Task: estimate the HISS result for disodium cyanamide (space group C2/m, #12).
Answer: computed minimum direct energy gap 5.067 eV

Q: What does HISS+SOC give for InGaWO6 (space group P-421m, #113)?
A: The computed minimum direct energy gap is 3.814 eV.

Task: estimate the HSE06 result for the (110) facet of rutile lead dioxide (14.1-Å-thick slab).
Answer: computed minimum direct energy gap 0.716 eV

Task: estimate the HSE12 result for the (100) facet of Hg3Zn2Te5 (space group Imm2, #44) (4.5-Å-thick slab).
Answer: computed minimum direct energy gap 2.608 eV

Q: What does HSE06 give for the (010) surface of K3Na2I5 (space group Immm) (6.8 Å film)?
A: The computed minimum direct energy gap is 4.867 eV.

Task: estimate the WC result for a 2D sheet of HfZrS3Se (space group C2/m, #12) (5L).
Answer: computed minimum direct energy gap 0.737 eV

Task: estimate the r2SCAN result for the (100) facet of BeCdSe2 (space group Pmn21, #31) (9.7-Å-thick slab).
Answer: computed minimum direct energy gap 2.535 eV

Q: What does HSE06 give for the (100) facet of NaAlSe2 (space group I4/mcm, #140) (15.1-Å-thick slab)?
A: The computed minimum direct energy gap is 3.284 eV.